TASK run on O vacancy with added H and OH near the interface of GeO2 on Ge(001), a-GeO₂ side of interface 1, d = 0.4 Å (remark: one site in one model; shallow levels aren't counted; a lower structure may be missing) finished: q for all EF within the Ge band gap = 0.00 e